Crystal, Space group, System, Method, Remark, Result
alpha-Ge, -, "As–N complex (As_Ge–N_Ge), in its lowest form at each charge", HSE06 hybrid DFT, -, "lowest eigenvalue of the elastic dipole tensor in charge state 0 (positive for lattice expansion) -16.1 eV; median of the three elastic dipole tensor eigenvalues for the defect with charge 0 (positive when the crystal tends to expand) -16.1 eV; elastic dipole tensor, max. principal value (q = 0, > 0 for expansion) 5.5 eV"
amorphous LaAlO3, -, "reaction Al-O + NH3 → Al-NH2 + H-O of one molecule with one Al-O bond, at one 1.76 Å bond picked as typical, with the attacked Al bonded to 4 O, and the leaving O to 2 Al and 1 La at angles of 120° and 134° to the bond, before the molecule comes", r2SCAN+rVV10, a learned potential made the glass, Bader atomic charge Q of the attacked aluminum centre 2.46 e; atoms-in-molecules (AIM) net charge of the leaving oxygen -1.63 e
bare AlN(10-10), -, "surface Al atom (bonded to 3 N, and to O of the adsorbate; level with the adsorbate-free surface's top heavy atom; Al-N 1.87 to 1.90 Å, Al-adsorbate O 1.88 Å; one of 3 alike) beside intact adsorbed Mo(CO)6, coverage 1.08 per nm²", HSE06 ΔSCF on r2SCAN+rVV10 geometries, "its lab check passed, but had no case like this; its calibration, in a metal, may not carry over; a bond of the surface opens", "EB(Al 2p3/2) (adsorbate-free surface E_vac = 0, calibrated to one experimental line) 78.78 eV"
Ru, P63/mmc, "Mo-F pair (Mo on Ru's site and F off-centre on a vacant Ru site), 96-site supercell, 3.20 Å apart, on lattice sites 2.65 Å apart, sharing no host neighbours, F beside 3 Ru", r2SCAN meta-GGA, -, shortest F-Ru interatomic distance 2.15 angstrom; off-centre shift of fluorine relative to its lattice site 0.73 angstrom
clean TiN(100) surface, -, "one impact of a neutral 25 eV F atom, incident along the normal, aimed at a point 0.1 Å from the highest Ti atom, on a line that passes 0.10 Å from Ti 0.2 Å below the top and 0.10 Å from N 2.2 Å below the top, slab at 0 K, depths below the host's highest atom, negative above it", r2SCAN molecular dynamics, "one trajectory, not a mean", distance between the projectile and the closest atom at time 0.5 fs 3.09 angstrom; distance between the projectile and the closest atom at time 4.2 fs 2.45 angstrom; distance between the projectile and the closest atom at time 7.9 fs 1.81 angstrom; distance between the projectile and the closest atom at time 12.5 fs 1.12 angstrom; distance between the projectile and the closest atom at time 13.3 fs 1.10 angstrom; distance between the projectile and the closest atom at time 21.5 fs 2.30 angstrom
a-HfO2 with OH coverage of 6.7 nm⁻², -, "C atom (in C6H17HfN2O; bonded to 2 H, N and C; 2.5 Å above the adsorbate-free surface's top heavy atom) of the adsorbed product of the step O-Hf(NEtMe)3* + H2O → O-Hf(NEtMe)2(OH)* + HNEtMe (earlier: Hf(NEtMe)4 binds at O-H and loses NEtMe as HNEtMe), coverage 0.84 per nm²", r2SCAN ΔSCF on r2SCAN+rVV10 geometries, "its lab check passed, but had no case like this; one small patch, and a learned potential made the glass; the product may have lower forms", "EB(C 1s) (adsorbate-free surface E_vac = 0, calibrated to one experimental line) 289.74 eV"
monoclinic ZrO2, "P21/c, no. 14", "La–Ta complex (La_Zr–Ta_Zr), in its lowest form at each charge", DD-r2SCAN, not checked against measurements, "E(0/1−) - E_VBM 5.13 eV; pressure dependence of the (0/-1) level above EV, d(ET − EV)/dP 16 meV/GPa; d(EC − ET)/dp, 0/-1 level -14 meV/GPa"
amorphous InGaO_x (In/Ga = 1/1), -, "O atom (bonded to 3 Ga; to 1 In and 2 Ga without the defect; 2.65 Å from the defect) at interstitial H (charge -1; as H on metal; nearest metals In at 1.7 Å, Ga at 2.7 Å, In at 2.8 Å, Ga at 2.8 Å and Ga at 3.4 Å)", r2SCAN meta-GGA, "such values missed their lab check; a learned potential made the glass; usually not the lowest form at this charge; the sign means little, as η is near 1", nuclear quadrupole coupling constant C_Q of ¹⁷O -4.51 MHz; asymmetry parameter of the nuclear quadrupole interaction 1
an O vacancy with 2 N in place of 2 O beside it near the interface of amorphous SiO2 on amorphous InGaZnO4, -, 0.3 Å into the amorphous SiO2 from interface 1, HSE06 hybrid DFT, one site in one model; this method missed its lab check, "isotropic Si-29 hyperfine coupling constant of the atom with the largest spin density, charge state -1 -116.3 MHz"
amorphous In-Ga-Zn-O (In:Ga:Zn = 2:3:1), -, "In atom (neighbours O at 2.04, 2.07, 2.09, 2.09 and 2.32 Å; nearest metal Zn at 3.06 Å), defect-free, quenched sample 4", LAK ΔSCF on r2SCAN geometries, not checked against measurements; a learned potential made the glass, In 3d core-level shift (CLS) from the mean In binding energy in the pristine film -0.29 eV
bare (110)-oriented tungsten surface, -, "B atom (bonded to 3 F, and to 3 W of the surface) of intact adsorbed BF3, coverage 0.88 per nm²", PBEsol ΔSCF on r2SCAN+rVV10 geometries, "its lab check passed, but had no case like this", "B 1s BE (vs. EF, one-point calibration to experiment) 192.92 eV"
β-Si3N4(10-10) covered with NH2 (4.5 nm⁻²) and NH (4.5 nm⁻²), -, "band of the bend of NH bonded to two Si (one mode per cell) at the reacting site after the step N-H* + SiMe3(NMe2) → N-SiMe3* + HNMe2, 1.3 nm² cell", rev-vdW-DF2, such values missed their lab check in r2SCAN+rVV10; the product may have lower forms, harmonic frequency ω 1257 cm-1
HfSiO4, I41/amd, "F on O's site next to N on O's site, charge 0, atom: Si with 1 N at 1.62 Å, 2 O at 1.62 Å and 1 F at 1.72 Å, 1.6 Å from the defect", HSE06 ΔSCF on r2SCAN geometries, such values missed their lab check; the frozen core may make Si's shifts 10 to 20% too large, ΔEB(Si 2p) relative to the perfect crystal -0.11 eV
NH3(ads) → NH2(ads) + H(ads) on MeCp-covered Rh(211) (1.7 MeCp/nm²), -, 1.78 nm² cell, optB88-vdW//rev-vdW-DF2, not checked against measurements; the layer has a lower arrangement that the search missed, reaction energy for separately adsorbed reactants and products -0.53 eV
nickel silicide Ni2Si, "Pnma, no. 62", "free-standing 1.05 nm diameter [010] nanowire, 30 atoms per repeat, as Ni20Si10, 300 K, current along the wire", PBEsol on rescaled r2SCAN geometries, "not checked against measurements; functionals differ widely on its moments; its moments gain little, and may vanish with more k-points", ballistic conductance for a Fermi level shift of -0.2 eV 6.46 G₀; ballistic conductance for a Fermi level shift of -0.1 eV 6.76 G₀; ballistic conductance for a Fermi level shift of +0.1 eV 5.76 G₀; ballistic conductance for a Fermi level shift of +0.2 eV 8.42 G₀
the reaction CHNH* → HCN* + H* on Al/Ru-terminated RuAl(110), -, -, rev-vdW-DF2, -, nitrogen-hydrogen distance in the activated complex (bond being broken) 1.41 angstrom; modulus of the imaginary harmonic frequency of the transition structure on a rigid slab 1215 cm-1; net QTAIM charge on the adsorbate in the transition state -1.05 e; ZPE correction to the forward barrier -0.19 eV
"H/β-Ga2O3(010) (reconstructed, no other adsorbates, H coverage 20.4 nm⁻²)", -, 1.37 nm² cell, HSE06//r2SCAN+rVV10, "a rebuilt layer, which a real surface needn't reach", "vacuum level shift relative to the unmodified surface, referenced to the electrostatic potential deep in the slab -1.52 eV"
gaseous RuCpMe(CO)2, -, name: dicarbonyl(cyclopentadienyl)(methyl)ruthenium, G0W0@ωB97X-D3(BJ)//ωB97X-D3(BJ), not checked against measurements, "negative of the energy of occupied level 13 relative to vacuum, counted from the highest, degenerate levels grouped 15.5 eV; negative of the energy of occupied level 14 relative to vacuum, counted from the highest, degenerate levels grouped 18.1 eV; negative of the energy of occupied level 15 relative to vacuum, counted from the highest, degenerate levels grouped 18.4 eV; negative of the energy of occupied level 16 relative to vacuum, counted from the highest, degenerate levels grouped 18.5 eV; negative of the energy of occupied level 17 relative to vacuum, counted from the highest, degenerate levels grouped 18.6 eV; negative of the energy of occupied level 18 relative to vacuum, counted from the highest, degenerate levels grouped 18.6 eV"
gaseous Zr(tBu)(OMe)3, -, name: (tert-butyl)trimethoxozirconium, ωB97M-V without VV10//ωB97X-D3(BJ), not checked against measurements, isotropic static electronic polarizability 22.3 Å^3
wurtzite ZnO, P63mc, "Ag on Zn's site next to Li on Zn's site, in its lowest form at each charge", r2SCAN meta-GGA, not checked against measurements, "relaxation volume ΔV_rel of the 0 charge state 2.7 Å^3; dE_f/dε for biaxial strain in the (001) plane, tension positive, q = 0 -44 meV/%; rate of change of the formation energy with uniaxial-stress tensile strain along [100], q = 0, lowest value over orientations -26 meV/%; rate of change of the formation energy with uniaxial-stress tensile strain along [100], q = 0, highest value over orientations -4 meV/%"
bare (111)-oriented iridium surface, -, "ordered monolayer of the carboxylic acid C13H26O2 (R-COOH → RCOO* + ½ H2, R = dodecyl), 5.24 molecules per nm², 1 per cell", optB88-vdW on rev-vdW-DF2 geometries, this kind of calculation missed its lab check; such changes were mostly too negative; noisy by about 0.05 eV, coating-induced work function change -2.32 eV
zinc-blende GaSb, -, "substitutional vanadium impurity at the Ga site, net spin 2 μB at charge 0 and 3 μB at charge -1", HISS + one-dimensional multiphonon theory with HSE06 coupling, "from an extrapolated curve; such values missed their lab check badly, and real capture can be far faster", "σn (direct multiphonon, 300 K, q = 0) 1.2e-24 cm²"
isolated Ni adatom on Hf(0001) at an A step (square microfacet), -, -, RPBE, the same calculation in r2SCAN+rVV10 missed its lab check on barriers; the slab's magnetism may be an artefact, "interlayer hopping barrier Ea, upper step edge → lower terrace 1.156 eV; descent saddle-point energy for the exchange mechanism, relative to the upper-edge adsorption site 0.875 eV"
MgZnO2 (Pmc21) with Sn on 3.12% of the Mg sites (6.6×10²⁰ cm⁻³), -, "ordered alloy, periodic array of neutral dopants, at the undoped r2SCAN lattice, no spin-orbit coupling", LAK on r2SCAN geometries, not checked against measurements, "theoretical mean Sn s-like gap-state energy above the VB edge 1.63 eV; theoretical lower bound of the Sn s defect band in the gap, referenced to the VB edge 1.54 eV; theoretical energy of the top of the Sn s gap level above Ev 1.65 eV; filled fraction of the Sn s in-gap level 100 %; projected weight on Sn of the Sn s-orbital gap state 30 %"
"the aqueous conversion of [Sc(C4H3O6)(H2O)4] (capped octahedral, singlet, ligand bound by 1 alcohol O and 2 carboxyl O, protonated at alcohol O) to [Sc(C4H3O6)(H2O)4] (capped trigonal prismatic, singlet, ligand bound by 1 alcohol O and 2 carboxyl O, protonated at alcohol O)", -, "ligand, in any protonation state: L-tartrate", ωB97M-V/SMD//B3LYP-D4 with 12 explicit outer waters and a learned potential's vibrations, not checked against measurements; unsure by about 10 kJ/mol, change in standard Gibbs free energy at 25 °C 6.0 kJ/mol
hydroxylated α-Al2O3(0001) surface bearing 15.3 bridging OH per nm², -, "reaction O-H* + TiF4 → O-TiF3* + HF (first ligand exchange), 1.37 nm² cell", r2SCAN+rVV10, -, "zero-point energy correction to the activation barrier from the adsorbed state -0.10 eV; zero-point correction to ETS − E(separated reactants) -0.06 eV; ZPE(adsorbed pre-reaction complex) − ZPE(separated reactants) 0.04 eV; zero-point vibrational energy (ZPVE) correction to the energy of reaction, from separated reactants to separated products -0.08 eV"
4H-SiC, "P63mc, no. 186", "P–vacancy complex (P_C–V_C), on the hexagonal site of C and the quasi-cubic site of C, net spin 0 μB at charge +1 and 1 μB at charge 0", HSE06 hybrid DFT, one charge is never the lowest (negative U); such energies were too low in their lab check, "vertical emission energy for recombination of a conduction band electron with the defect in charge state +1 0.34 eV; vertical defect-to-conduction-band transition energy, initial charge 0 1.50 eV; photon energy of vertical emission on hole capture at charge 0, if radiative 1.64 eV; vertical excitation energy from the VBM to the defect level, initial charge state +1 2.80 eV"
GeSe glass, -, "reaction Ge-Ge + HCl → Ge-Cl + H-Ge of one molecule with one Ge-Ge bond, at one 2.5 Å bond picked as typical, with the attacked Ge bonded to 3 Se and 1 Ge, and the leaving Ge to 4 Ge at angles of 82°, 107° and 112° to the bond", transition-state theory on r2SCAN+rVV10, not checked against measurements; a learned potential made the glass; other bonds change too; no tunnelling or back reaction, "log₁₀ A (pre-exponential factor A in s⁻¹, with zero-point correction, 900 °C) 13.8"
MgZnO2 (Pmc2₁) containing 6.6×10²⁰ cm⁻³ Ga dopants on Mg sites (Ga occupancy of 3.12% of the Mg sites), -, "ordered alloy, periodic array of neutral dopants, at the undoped r2SCAN lattice", r2SCAN meta-GGA, not checked against measurements, "SOC-induced change in EF − E_CBM (undoped host, rigid-band approximation, same electron concentration) 0.000 eV"
a shorted capacitor of wurtzite Al0.86Sc0.14N (0001) between N-ended TaN(111) electrodes, -, "8 cation planes thick, ordered alloy with zigzag chains of the rarer cation, rock-salt TaN strained to fit the film, abrupt single-domain model, planes counted from the interface that the polarization points away from", r2SCAN+rVV10, not checked against measurements; an electrode reconstructed, average cation Bader charge in cation layer 1 2.32 e; average cation Bader charge in cation layer 2 2.32 e; average cation Bader charge in cation layer 3 2.32 e; average cation Bader charge in cation layer 4 2.32 e; average cation Bader charge in cation layer 5 2.32 e; average cation Bader charge in cation layer 6 2.32 e
H3PO4-induced splitting of HfF3-OHf(OH)3 (HfO2 model cluster) at its Hf–O bond under aqueous conditions, -, "3 further explicit waters, etchant at 1 mol/L, a path on which the metal first binds the new group", ωB97M-V/SMD//B3LYP-D4, "this method missed its lab check; the metal has fewer neighbors than in many solids, so may react far more easily than its film; the metal may hold too few waters; ωB97M-V's barriers on metals are below measured ones; forms with a further bridge, which can be much lower, were left out", Gibbs free energy barrier at 25 °C (largest rise from the reactants or any preceding minimum) 53.2 kJ/mol; common logarithm of the transition-state theory (TST) rate per bond per second in 1 molar etchant at 25 °C 3.5
"InAlP2, P-4m2 phase, with 1.56% of P replaced by C (3.4 × 10^20 cm^-3)", -, "ordered alloy, periodic array of neutral dopants, at the undoped r2SCAN lattice, no spin-orbit coupling", TASK on r2SCAN geometries, not checked against measurements, p/NA 1